Simulation summary

With HSE06 ΔSCF on r2SCAN+rVV10 geometries, we obtain for a surface Zn atom (bonded to 3 O, and to Cl of the adsorbate; 1.8 Å below the adsorbate-free surface's top heavy atom) beside intact adsorbed SiH2Cl2 on bare, unpassivated amorphous InGaZnO4 (coverage 0.86 per nm²) (remark: its lab check passed, but had no case like this; one small patch, and a learned potential made the glass; its calibration, in a metal, may not carry over; at best metastable, as a reacted form is lower) a Zn 2p3/2 BE (vs. E_vac of the adsorbate-free surface, one-point calibration to experiment) of 1028.01 eV.